First-principles data

optB88-vdW//r2SCAN+rVV10 run on SiOCH, modeled as methylated amorphous SiO2 with 2.8 Si-CH3 and 1.4 OH per nm², reaction O-H* + SiMe3(NHSiMe3) → O-SiMe3* + SiMe3(NH2) (SiMe3(NHSiMe3) = hexamethyldisilazane), cell footprint 1.45 nm² (remark: not checked against measurements; one patch of a glass that a learned potential made; the slab may have a lower form) finished: reaction energy (from the separated reactants to the adsorbed products) = -1.51 eV, reaction energy (from the separated reactants to the separated products) = -0.92 eV, desorption energy of the gaseous product = 0.60 eV
B2GP-PLYP-D3(BJ)//ωB97X-D3(BJ) run on gas-phase dissociative electron attachment e⁻ + HfCp(OH)2 → Hf(OH)2⁻ + Cp (remark: not checked against measurements) finished: thermochemical threshold energy at 0 K = 4.18 eV
r2SCAN ΔSCF on r2SCAN+rVV10 geometries run on NH2/NH-terminated β-Si3N4(0001) with 6.0 NH2 nm⁻² and 6.0 NH nm⁻², Si atom (in Cl2H2NSi; bonded to N and 2 Cl, and to N of the surface) of the adsorbed product of the step N-SiCl3* + NH3 → N-SiCl2(NH2)* + HCl (earlier: SiCl4 binds at N-H and loses Cl as HCl), θ = 0.67 nm⁻² (remark: its lab check passed, but had no case like this; the product may have lower forms) finished: core-level Si 2p3/2 binding energy (from the vacuum level of the adsorbate-free surface, calibrated to one measured line) = 106.44 eV, core-level Si 2p3/2 binding-energy shift (relative to the substrate's own line) = 1.77 eV, initial-state part of the Si 2p3/2 shift (relative to the substrate's own line) = 1.34 eV, final-state (screening) part of the Si 2p3/2 shift (relative to the substrate's own line) = 0.43 eV
DD-r2SCAN run on gallium nitride, O_i center, lowest-energy structure taken separately for each charge (remark: not checked against measurements) finished: relaxation volume (charge 0) = 10.3 Å³, slope of the formation energy with tensile biaxial strain in the (001) plane (charge 0) = -112 meV/%, slope of the formation energy with tensile strain under uniaxial stress along [100] (charge 0, minimum over orientations) = -57 meV/%, slope of the formation energy with tensile strain under uniaxial stress along [100] (charge 0, maximum over orientations) = 0 meV/%